- CdMg2S3 (Cmc2_1): LDA (remark: doubtful: it includes the strain energy of another functional's geometry) ΔH_mix relative to CdS (P63mc) and MgS (P63mc) 0.171 meV per atom